DFT results

Task: estimate the LDA result for rhombohedral SiCl3 (space group R-3) (at 2 gigapascals) (remark: without LO-TO splitting).
Answer: top optical phonon 638 cm⁻¹

Task: estimate the MACE-MPA-0 (machine-learned potential) result for tetragonal Au2Cu2SnSb (space group I4mm) (biaxially strained by +2% in the (001) plane) (remark: without LO-TO splitting).
Answer: top optical phonon 155 cm⁻¹

Q: What does PBEsol give for trigonal MgCd2S2Te (space group P3m1) (biaxially strained by +3% in the (0001) plane) (remark: without LO-TO splitting)?
A: The top optical phonon is 288 cm⁻¹.

Task: estimate the PBEsol result for trigonal In3AlP2Sb2 (space group P3m1) (remark: without LO-TO splitting).
Answer: top optical phonon 406 cm⁻¹

Task: estimate the r2SCAN result for rhombohedral Al4AsSb3 (space group R3m) (same cell size and shape as Ga4AsSb3) (remark: without LO-TO splitting).
Answer: top optical phonon 366 cm⁻¹

Q: What does r2SCAN give for chalcopyrite CuBSe2 (space group I-42d) (+1.5% biaxial strain in the (001) plane, other dimensions held) (remark: without LO-TO splitting)?
A: The top optical phonon is 561 cm⁻¹.

Task: estimate the r2SCAN result for monoclinic Pb2Sn2HgTe5 (space group Cm) (remark: without LO-TO splitting).
Answer: top optical phonon 170 cm⁻¹

Task: estimate the HSE06 result for SnGeP2 (space group I-42d) (remark: without LO-TO splitting).
Answer: top optical phonon 373 cm⁻¹

Task: estimate the PBEsol result for LiNi2P2 (space group I4/mmm) (+4.5% biaxial strain in the (001) plane) (remark: without LO-TO splitting).
Answer: top optical phonon 452 cm⁻¹

Task: estimate the r2SCAN result for Pb3Sn2SeTe4 (space group I4mm) (remark: without LO-TO splitting).
Answer: top optical phonon 135 cm⁻¹

Q: What does r2SCAN give for orthorhombic In2GaBSb2As2 (space group Pmm2) (same cell size and shape as In2GaBSb2P2) (remark: without LO-TO splitting)?
A: The top optical phonon is 563 cm⁻¹.

Task: estimate the PBEsol result for monoclinic ZrAuGa (space group C2/m) (remark: without LO-TO splitting).
Answer: top optical phonon 236 cm⁻¹